Simulation summary

crystal; symmetry; case; method; electron effective mass [m_e]
In2GeSiO7; Cm; +1.2% biaxial strain in the (001) plane; PBE+D3; 0.29
Mg2SnSiN4; I-4; -; GLLB-SC; 0.30